Calculated properties

Compound	System	Theory	Remark	Work of adhesion between lower Ru and upper OsAl [J/m²]
hcp Ru(0001) / OsAl(110) (CsCl type) junction	listed from the bottom up, matched at 10:5 surface cells, strained by up to 2.4%, close-packed rows parallel	r²SCAN	this method missed its lab check; an idealized interface	4.92